Relaxed structures from a DFT study of one Sr atom on free-standing monolayer 1H-MoTe2 with one Te vacancy in the upper face

They can include metastable forms and reference structures, such as a clean host or a free molecule. Learned potentials proposed many of the starting structures, and made any amorphous part.

A slab (Mo21SrTe41), relaxed in r2SCAN+rVV10:
63
Lattice="15.928 3.0653 0 -10.6187 12.2614 0 0 0 18" pbc="T T F"
Te -0.001 0.032 6.755
Te -1.775 3.117 6.857
Te 1.776 3.115 6.86
Te 5.31 3.098 6.936
Te 8.847 3.106 6.938
Te 12.368 3.096 6.86
Te -3.542 6.155 6.924
Te 0.002 6.181 6.913
Te 3.545 6.159 6.938
Te 7.077 6.163 6.945
Te 10.615 6.166 6.936
Te -5.298 9.217 6.913
Te -1.772 9.229 6.919
Te 1.776 9.233 6.926
Te 5.307 9.225 6.936
Te 8.841 9.223 6.937
Te -7.064 12.287 6.858
Te -3.549 12.299 6.925
Te -0.019 12.288 6.913
Te 3.524 12.282 6.859
Te 7.089 12.277 6.859
Mo 1.721 1.025 8.575
Mo 14.206 4.095 8.574
Mo 5.308 13.37 8.574
Mo 5.282 1.048 8.713
Mo -3.524 4.102 8.713
Mo 0 4.112 8.674
Mo 3.524 4.098 8.716
Mo 7.078 4.119 8.739
Mo 10.642 4.119 8.717
Mo -5.309 7.18 8.721
Mo -1.774 7.185 8.715
Mo 1.771 7.189 8.722
Mo 5.307 7.184 8.739
Mo 8.847 7.185 8.739
Mo -0.001 10.25 8.716
Mo -7.089 10.252 8.675
Mo -3.542 10.252 8.715
Mo 3.546 10.274 8.714
Mo 7.067 10.272 8.716
Mo -1.778 13.316 8.722
Mo 1.772 13.321 8.675
Te -1.712 3.017 10.465
Te 1.71 3.012 10.464
Te 5.294 3.085 10.517
Te 8.87 3.096 10.519
Te 12.49 3.092 10.464
Te -3.534 6.148 10.511
Te -0.002 6.145 10.494
Te 3.525 6.144 10.518
Te 7.077 6.163 10.537
Te 10.635 6.159 10.517
Te -5.327 9.237 10.494
Te -1.772 9.229 10.512
Te 1.778 9.243 10.511
Te 5.304 9.246 10.517
Te 8.838 9.248 10.518
Te -7.183 12.282 10.465
Te -3.56 12.295 10.511
Te 0.013 12.303 10.495
Te 3.58 12.388 10.464
Te 7.033 12.384 10.464
Sr 0.002 0.035 11.245

A slab (Mo21SrTe41), relaxed in r2SCAN+rVV10:
63
Lattice="15.928 3.0653 0 -10.6187 12.2614 0 0 0 18" pbc="T T F"
Sr 5.31 13.236 6.052
Te -0.005 0.092 8.224
Te -7.037 12.27 8.249
Te -1.793 3.101 8.282
Te 1.786 3.099 8.283
Te 5.31 3.072 8.349
Te 8.828 3.068 8.347
Te 12.336 3.078 8.251
Te -3.536 6.134 8.348
Te -0.002 6.138 8.339
Te -5.257 9.184 8.324
Te -1.758 9.193 8.346
Te 1.756 9.174 8.337
Te 5.308 9.174 8.331
Te 8.867 9.17 8.347
Te 3.451 12.216 8.299
Te 7.169 12.212 8.3
Te -3.542 12.259 8.336
Te -0.051 12.254 8.323
Te 3.537 6.13 8.352
Te 7.078 6.125 8.36
Te 10.612 6.136 8.35
Mo 5.31 13.325 9.926
Mo 1.778 0.996 9.982
Mo 14.141 4.066 9.982
Mo -3.531 4.083 10.129
Mo -0.003 4.073 10.101
Mo 3.525 4.079 10.129
Mo 7.075 4.085 10.15
Mo 10.627 4.077 10.118
Mo -5.308 7.156 10.139
Mo -1.767 7.155 10.143
Mo 1.767 7.154 10.143
Mo 5.305 7.154 10.144
Mo -7.039 10.246 10.078
Mo -3.526 10.22 10.136
Mo 0.01 10.225 10.135
Mo 3.54 10.21 10.11
Mo 7.075 10.209 10.111
Mo -5.328 13.269 10.115
Mo -1.79 13.281 10.135
Mo 1.729 13.315 10.077
Mo 8.846 7.15 10.152
Te 3.598 12.381 11.821
Te 7.02 12.378 11.822
Te -1.725 2.958 11.872
Te 1.719 2.954 11.87
Te 5.286 3.044 11.926
Te 8.864 3.065 11.933
Te 12.478 3.07 11.88
Te -3.534 6.116 11.934
Te 0 6.099 11.922
Te 3.528 6.112 11.937
Te 7.072 6.129 11.948
Te 10.636 6.115 11.927
Te -5.321 9.215 11.916
Te -1.759 9.201 11.937
Te 1.788 9.214 11.931
Te 5.306 9.223 11.922
Te 8.835 9.217 11.933
Te -7.177 12.262 11.881
Te -3.566 12.266 11.931
Te 0.011 12.284 11.914

A slab (Mo21SrTe41), relaxed in r2SCAN+rVV10:
63
Lattice="15.928 3.0653 0 -10.6187 12.2614 0 0 0 18" pbc="T T F"
Sr 3.444 14.226 6.06
Te 0.054 0.066 8.147
Te -1.794 3.102 8.234
Te 7.122 12.241 8.223
Te -7.013 12.256 8.225
Te 1.802 3.065 8.274
Te 5.301 3.07 8.329
Te 8.788 3.073 8.325
Te 12.252 3.117 8.258
Te -3.543 6.135 8.305
Te 0.008 6.133 8.299
Te 3.543 6.137 8.342
Te 7.06 6.133 8.348
Te 10.575 6.17 8.312
Te -5.276 9.182 8.296
Te -1.759 9.181 8.317
Te 1.775 9.184 8.312
Te 5.32 9.179 8.33
Te 8.837 9.203 8.34
Te -0.053 12.235 8.263
Te -3.547 12.258 8.307
Te 3.588 12.251 8.387
Mo 14.141 4.046 9.905
Mo 1.79 0.908 9.962
Mo -7.071 10.227 10.05
Mo 1.665 13.315 10.04
Mo 5.515 13.425 9.983
Mo -0.003 4.064 10.055
Mo 3.532 4.077 10.111
Mo 7.056 4.085 10.137
Mo 10.578 4.115 10.094
Mo -1.765 7.132 10.103
Mo 12.382 7.147 10.083
Mo -5.299 7.157 10.111
Mo 1.757 7.159 10.118
Mo 5.308 7.165 10.144
Mo 8.831 7.16 10.133
Mo -3.53 10.217 10.102
Mo 0.014 10.226 10.099
Mo 3.55 10.184 10.109
Mo 7.06 10.265 10.109
Mo -5.329 13.266 10.099
Mo -1.784 13.272 10.1
Te -1.732 2.93 11.803
Te 1.715 2.92 11.817
Te 12.463 3.081 11.825
Te 3.627 12.429 11.751
Te 5.278 3.041 11.917
Te 8.852 3.057 11.907
Te -3.529 6.106 11.901
Te -0.003 6.08 11.889
Te 3.515 6.114 11.92
Te 7.069 6.132 11.94
Te 10.627 6.136 11.906
Te -5.318 9.214 11.883
Te -1.757 9.187 11.891
Te 1.776 9.215 11.915
Te 5.31 9.233 11.929
Te 8.836 9.233 11.906
Te -7.164 12.235 11.874
Te -3.558 12.258 11.9
Te 0.005 12.273 11.893
Te 7.076 12.376 11.896

A slab (Mo21SrTe41), relaxed in r2SCAN+rVV10:
63
Lattice="15.928 3.0653 0 -10.6187 12.2614 0 0 0 18" pbc="T T F"
Sr -0.024 2.161 6.06
Te 5.336 15.242 8.143
Te 12.345 3.036 8.223
Te 3.499 12.205 8.225
Te -7.039 12.262 8.234
Te 5.362 3.082 8.311
Te 8.858 3.07 8.34
Te 1.88 3.157 8.257
Te -3.555 6.13 8.312
Te 7.088 6.144 8.348
Te 10.595 6.128 8.329
Te 0.001 6.188 8.262
Te 3.573 6.178 8.325
Te -5.315 9.185 8.299
Te -1.792 9.192 8.316
Te 1.767 9.202 8.307
Te 5.314 9.2 8.329
Te 8.849 9.189 8.343
Te -0.032 12.237 8.295
Te 7.059 12.231 8.274
Te -3.537 12.26 8.305
Te -1.805 3.025 8.389
Mo 1.737 1.056 9.902
Mo 14.177 3.831 9.983
Mo 0.078 4.161 10.041
Mo 1.77 13.269 10.05
Mo 5.197 13.322 9.962
Mo 5.305 1.028 10.081
Mo 3.58 4.106 10.093
Mo 7.092 4.098 10.133
Mo 10.666 4.079 10.108
Mo -1.773 7.134 10.099
Mo 8.857 7.145 10.144
Mo -5.3 7.159 10.118
Mo 1.764 7.168 10.1
Mo 5.316 7.172 10.137
Mo 12.35 7.158 10.109
Mo -7.101 10.23 10.055
Mo -3.563 10.222 10.103
Mo -0.009 10.208 10.101
Mo 3.532 10.241 10.099
Mo 7.071 10.228 10.111
Mo -1.774 13.27 10.111
Te -1.671 2.902 11.75
Te 1.743 2.991 11.825
Te -7.22 12.296 11.801
Te 6.977 12.38 11.816
Te 12.486 3.008 11.896
Te 5.307 3.053 11.905
Te 8.884 3.057 11.904
Te -3.53 6.113 11.915
Te 0.005 6.12 11.894
Te 3.528 6.13 11.907
Te 7.082 6.137 11.94
Te 10.648 6.11 11.929
Te -5.356 9.222 11.889
Te -1.788 9.188 11.89
Te 1.772 9.212 11.9
Te 5.3 9.234 11.917
Te 8.844 9.224 11.92
Te -3.57 12.263 11.901
Te 0.016 12.258 11.882
Te 3.555 12.347 11.873

A slab (Mo21SrTe41), relaxed in r2SCAN+rVV10:
63
Lattice="15.928 3.0653 0 -10.6187 12.2614 0 0 0 18" pbc="T T F"
Te 12.334 3.061 6.881
Te -1.817 3.15 6.885
Te 1.635 3.264 6.916
Te 3.512 6.269 6.9
Te -6.986 12.053 6.926
Te -3.457 12.187 6.893
Te 7.158 12.152 6.876
Te 3.541 12.283 6.885
Te 8.747 3.036 6.98
Te -3.547 6.103 6.981
Te 7.005 6.074 7.002
Te -0.026 6.246 6.987
Te -5.236 9.096 7.004
Te 8.85 9.118 6.997
Te -1.764 9.195 6.969
Te 1.747 9.251 6.96
Te 5.092 2.955 7.093
Te 10.591 6.071 7.067
Te 5.285 9.228 7.073
Te 0.03 12.296 7.068
Te 0.358 0.205 8.027
Mo 3.002 1.746 8.702
Mo 13.856 4.268 8.718
Mo 5.375 12.93 8.727
Mo 10.562 3.943 8.789
Mo 6.987 4.031 8.793
Mo -3.505 4.094 8.792
Mo -0.148 4.22 8.763
Mo 3.332 4.388 8.776
Mo -5.291 7.06 8.802
Mo 5.25 7.111 8.803
Mo 8.764 7.103 8.805
Mo -1.812 7.192 8.792
Mo 1.79 7.237 8.791
Mo -7.057 10.015 8.766
Mo -3.484 10.222 8.79
Mo -0.01 10.179 8.791
Mo 7.149 10.228 8.793
Mo 3.431 10.306 8.79
Mo -5.159 12.977 8.775
Mo -1.852 13.286 8.791
Mo 1.895 13.373 8.774
Te 5.078 2.945 10.443
Te 10.599 6.065 10.524
Te 5.281 9.235 10.517
Te 0.038 12.301 10.502
Te 8.751 3.032 10.605
Te -1.768 3.091 10.645
Te 12.389 3.071 10.644
Te 1.606 3.15 10.569
Te -3.537 6.101 10.612
Te 7.002 6.064 10.601
Te -0.022 6.222 10.578
Te -5.251 9.116 10.57
Te 8.846 9.13 10.608
Te -1.766 9.196 10.614
Te 1.745 9.249 10.621
Te -7.1 12.085 10.56
Te 3.568 12.324 10.646
Te 3.493 6.251 10.681
Te -3.471 12.187 10.679
Te 7.134 12.218 10.664
Sr 0.131 0.071 11.124

A slab (Mo21SrTe41), relaxed in r2SCAN+rVV10:
63
Lattice="15.928 3.0653 0 -10.6187 12.2614 0 0 0 18" pbc="T T F"
Te 5.151 15.082 6.61
Te 12.218 2.946 6.846
Te 1.916 3.316 6.869
Te -1.604 2.953 7.029
Te 0.018 6.268 6.999
Te -0.086 12.183 7.046
Te 3.495 12.158 6.995
Te 5.377 3.028 7.121
Te 8.832 3.051 7.103
Te -3.513 6.108 7.125
Te 7.129 6.147 7.15
Te 10.685 6.123 7.079
Te 3.615 6.2 7.115
Te -1.833 9.196 7.149
Te 1.787 9.201 7.106
Te 5.366 9.223 7.121
Te 8.876 9.224 7.169
Te -5.388 9.275 7.214
Te -3.655 12.272 7.198
Te 7.1 12.325 7.193
Te -7.504 12.548 7.587
Mo 0.544 1.583 8.436
Mo 14.064 3.669 8.578
Mo 5.093 13.378 8.732
Mo -3.427 3.996 8.845
Mo 10.691 4.051 8.836
Mo 0.185 4.277 8.763
Mo 1.74 13.228 8.778
Mo 3.693 4.123 8.878
Mo 7.116 4.089 8.931
Mo -1.726 7.115 8.907
Mo 8.939 7.139 8.922
Mo -5.264 7.157 8.948
Mo 1.768 7.171 8.891
Mo 5.351 7.207 8.933
Mo -0.001 10.2 8.896
Mo 3.571 10.23 8.9
Mo -1.753 13.261 8.896
Mo 5.303 1.125 9.05
Mo -3.571 10.224 8.981
Mo 7.068 10.23 8.955
Mo -7.112 10.271 9.075
Te -1.454 2.74 10.372
Te 1.903 2.837 10.453
Te 12.478 2.962 10.615
Te 3.497 12.345 10.65
Te 8.93 3.06 10.672
Te -3.463 6.025 10.68
Te 0.052 6.11 10.72
Te 3.558 6.145 10.687
Te 10.754 6.075 10.662
Te 7.145 6.154 10.709
Te -1.755 9.165 10.71
Te 1.79 9.207 10.69
Te 5.311 9.216 10.747
Te 8.889 9.197 10.722
Te 0.019 12.243 10.664
Te 6.923 12.354 10.677
Te 5.378 3.145 10.786
Te -5.302 9.173 10.793
Te -3.493 12.287 10.756
Te -6.906 12.208 11.082
Sr -10.163 12.252 11.39

A slab (Mo21SrTe41), relaxed in r2SCAN+rVV10:
63
Lattice="15.928 3.0653 0 -10.6187 12.2614 0 0 0 18" pbc="T T F"
Sr 0.02 0.014 6.754
Te -1.689 2.996 7.536
Te 1.733 2.994 7.537
Te 5.317 3.066 7.484
Te 8.892 3.077 7.483
Te 12.511 3.072 7.537
Te -3.512 6.128 7.49
Te 0.02 6.127 7.506
Te 3.548 6.125 7.482
Te 7.1 6.144 7.464
Te 10.657 6.139 7.484
Te -5.304 9.218 7.506
Te -1.749 9.209 7.489
Te 1.8 9.224 7.49
Te 5.325 9.227 7.484
Te 8.859 9.23 7.483
Te -7.16 12.264 7.536
Te -3.537 12.276 7.49
Te 0.036 12.284 7.506
Te 3.601 12.368 7.536
Te 7.054 12.367 7.537
Mo 5.305 1.03 9.288
Mo -3.502 4.082 9.288
Mo 0.023 4.093 9.326
Mo 3.547 4.08 9.284
Mo 7.1 4.1 9.262
Mo 10.664 4.1 9.284
Mo -5.287 7.161 9.28
Mo -1.751 7.165 9.285
Mo 1.793 7.17 9.279
Mo 5.329 7.165 9.262
Mo 8.869 7.166 9.262
Mo -7.066 10.233 9.326
Mo -3.519 10.233 9.285
Mo 0.022 10.231 9.285
Mo 3.567 10.255 9.288
Mo 7.088 10.253 9.284
Mo -1.755 13.297 9.28
Mo 1.795 13.302 9.326
Mo 1.743 1.006 9.427
Mo 14.227 4.074 9.427
Mo 5.328 13.352 9.427
Te -1.753 3.097 11.142
Te 1.798 3.097 11.141
Te 5.332 3.079 11.065
Te 8.869 3.087 11.063
Te 12.39 3.077 11.141
Te -3.52 6.135 11.076
Te 3.567 6.141 11.063
Te 7.099 6.144 11.056
Te 10.637 6.146 11.065
Te 0.024 6.161 11.088
Te -5.276 9.198 11.088
Te -1.749 9.209 11.081
Te 1.798 9.213 11.076
Te 5.329 9.207 11.065
Te 8.862 9.205 11.063
Te -7.041 12.268 11.142
Te -3.527 12.28 11.076
Te 0.004 12.269 11.088
Te 3.546 12.263 11.143
Te 7.111 12.259 11.141
Te 0.02 0.014 11.246
